First-principles data

| formula | space group | functional | result |
|---|---|---|---|
| U3CaCs4O12 | Im-3m, No. 229 | r2SCAN shifted to the HSE06 gap | n∞ 2.05; optical dielectric constant 4.19; n at 589 nm 2.11; constringence 21; absorption threshold for vertical transitions at α = 1 μm⁻¹ 3.78 eV; calculated absorption onset relative to the band gap 0.11 eV |
| WTaO4 | Cmmm, No. 65 | r2SCAN+U shifted to the HSE06 gap | n∞ 2.52; optical dielectric constant 6.37; n at 589 nm 3.11; long-wavelength refractive-index anisotropy 0.397; birefringence at 589 nm 0.961; absorption threshold for vertical transitions at α = 1 μm⁻¹ 2.05 eV |